Simulation summary

With transition-state theory on PBEsol with r²SCAN+rVV10's prefactor, we obtain for an adsorbed Cu monomer on compressively strained Al(111) (1.5%, biaxial) (remark: not checked against measurements; the prefactor is assumed, and may be tenfold off) a Γ_ex per path for adatom exchange with a surface atom at 25 °C of 750 s⁻¹, a Γ_ex per path for adatom exchange with a surface atom at 100 °C of 61000 s⁻¹, a Γ_ex per path for adatom exchange with a surface atom at 250 °C of 9e+06 s⁻¹ and a Γ_ex per path for adatom exchange with a surface atom at 400 °C of 1.4e+08 s⁻¹.